Q: What does DFT-LDA give for monoclinic H₂CdO₂ (ε_[100] = -1%, uniaxial)?
A: The strain energy per atom is 0.141 meV per atom and the uniaxial stress σ (positive in tension) is -0.359 GPa.

Task: estimate the PET-OMAD-S (machine-learned potential) result for BaSrHf₂O₆ (Fm3̄m, No. 225) (+1.5% (001) biaxial strain).
Answer: strain energy per atom 7.116 meV per atom and mean in-plane normal stress in the tension-positive convention 5.254 GPa

Task: estimate the PET-OMat-S (machine-learned potential) result for Sr2PbMgNb2O9 (P-3m1).
Answer: volume per atom 13.4 Å3/atom

Measurements on AlP (F-43m) find a band gap of 2.45 eV (300 K, indirect).
Q: What does DFT (PBEsol) give for zinc-blende AlP (F-43m)?
A: The computed bandgap is 1.45 eV.